{"formula": "Bi3Sb3Se3TeS5", "case": "sheet", "xc": "PET-OMat-S (machine-learned potential)", "heat of formation [eV atom⁻¹]": -0.28}
{"formula": "V2RuTiO6", "sg": "R3", "xc": "DFT (LDA)", "remark": "doubtful: it includes the strain energy of another functional's geometry", "heat of formation [eV atom⁻¹]": -2.43}